{"compound": "IGZO", "space_group": "#10", "system": "tin at the gallium position adjacent to interstitial oxygen, Ga and Zn ordered in rows, charge 0, spin 1/2, about C1 symmetry, nucleus: Sn with 6 O at 2.00 to 2.21 Å, part of the defect, 3.9 Å from the atom with the most spin", "method": "PBEsol on HSE06 geometries", "remark": "this charge is never the stable one", "atomic spin population (Voronoi partitioning) [electrons]": 0.002}
{"compound": "gaseous Si(NMe2)3(OSiH3)", "method": "PBE0-D3(BJ)", "central-atom-to-ligand Si-N distance [angstrom]": 1.708, "central-atom-to-ligand Si-O distance [angstrom]": 1.648, "intrinsic atomic orbital partial charge on the central silicon [e]": 1.57, "q(Si) of the central atom from Bader analysis [e]": 3.19}
{"compound": "hexafluoroacetylacetone (enol) adsorbed on hydroxylated monoclinic HfO2(-111), with 2.3 terminal OH and 2.3 bridging OH per nm²", "system": "coverage 0.76 per nm², reacted: split into C5HO2F6 (on Hf) and H (on O), 1 O-H bond opened", "method": "rev-vdW-DF2//r2SCAN+rVV10", "remark": "not checked against measurements; other products may be lower", "energy of reactive adsorption from the gas phase, negative for exothermic adsorption [eV]": -1.87}
{"compound": "rhodium", "space_group": "#225", "system": "C–C interstitial–interstitial complex, 108-site supercell, 2.88 Å apart, sharing 2 host neighbours, each C beside 6 Rh", "method": "DFT-r2SCAN", "remark": "not checked against measurements", "binding energy Eb (positive values indicate an attractive interaction) [eV]": -0.187}
{"compound": "Si3N4", "system": "recoiling N atom, β-Si3N4 structure, off the threefold axes, bonded to 3 Si, 182-atom cell at 0 K, kicked about 3° off [0001], 34° from pointing at a bonded neighbour, on a line that passes 0.1 Å from the N atom 2.9 Å ahead, one trajectory after a recoil of 20.6 eV", "method": "r2SCAN molecular dynamics", "number of displaced atoms remaining (interstitial, off-site or antisite)": 1, "number of replacement atoms (excluding antisites)": 0.00, "final PKA distance d_final from its starting site [angstrom]": 1.4}
{"compound": "Mo (110), bare", "system": "reaction MoO2Cl2 → MoOCl2* + O* at a full inhibitor layer of HCOOH (bound by HCOOH → CHO2* + ½ H2; 7.2 per nm²), 1.54 nm² cell, gas at 10 Pa", "method": "transition-state theory on r2SCAN+rVV10", "remark": "not checked against measurements; from a constrained structure, not a true saddle; the adsorbed precursor is ionized, so this holds only at about one per cell; the product can fall back, so it assumes a further step that takes 1 s; with estimated vibrations", "lg(r_net / s⁻¹) per site, competing pathways excluded, T = 250 °C": -6.2, "lg(r_net / s⁻¹) per site, competing pathways excluded, T = 400 °C": -8.0, "lg(r_net / s⁻¹) per site, competing pathways excluded, T = 550 °C": -9.1}
{"compound": "a 5-atom In cluster on Si(100)-(2×1), with one H on each dimer atom", "system": "lowest flat-lying form", "method": "r2SCAN+rVV10", "remark": "the flat form isn't level", "shortest In-In bond length in the cluster [angstrom]": 3.08, "distance to the nearest surface H atom [angstrom]": 2.17, "qB(cluster) [e]": 1.05, "cluster net spin magnetic moment from Hirshfeld analysis [Bohr magnetons]": 0.7, "metal–support adhesion energy of the whole cluster, with the free cluster held in its adsorbed shape (positive if bound) [eV]": 1.59}
{"compound": "amorphous indium gallium zinc oxide with an atomic ratio of In:Ga:Zn = 1:2:1", "system": "O atom (bonded to 2 In, 1 Ga and 1 Zn at 1.86 to 2.26 Å), defect-free, quenched sample 1", "method": "r2SCAN with semicore states", "remark": "such values missed their lab check; a learned potential made the glass", "¹⁷O NMR quadrupolar coupling parameter C_Q [MHz]": -1.73}